{"formula": "Sr2LaGaS5", "sg": "Pna21", "xc": "r2SCAN meta-GGA", "mass density [g/cm³]": 4.10, "signed distance to the hull of all other phases (positive above) [meV/atom]": 54, "E_coh per atom [eV per atom]": 4.80}
{"formula": "Co1 Fe1 N4 Sr4", "sg": "P2₁/m", "xc": "r2SCAN meta-GGA", "remark": "the magnetic order is undecided", "highest magnetic moment on any atom [Bohr magnetons]": 1.71, "μ_0M_s [T]": 0.04, "spin polarization ratio at the Fermi energy (absolute value) [%]": 48}
{"formula": "In2TaO5", "sg": "P-1", "xc": "PET-MAD, harmonic, on a structure that the potential relaxed and DFT didn't", "lowest Γ-point optical phonon frequency from a machine-learned potential (negative if imaginary) [1/cm]": 25, "maximum phonon frequency at Γ from a machine-learned interatomic potential (no NAC) [1/cm]": 794, "lowest phonon frequency at cell-doubling wavevectors from a machine-learning potential (negative if imaginary) [1/cm]": 11, "imaginary soft-mode frequency from an ML potential (most negative value, 0 if none) [1/cm]": 0, "highest phonon frequency from a machine-learned interatomic potential [1/cm]": 817, "average vibrational frequency calculated with a machine-learned force field [1/cm]": 338}
{"formula": "CdMn2S3", "sg": "Cc", "case": "transition: Curie", "xc": "HSE06 fit to orders", "Curie-Weiss temperature from HSE06 energy mapping [K]": -515}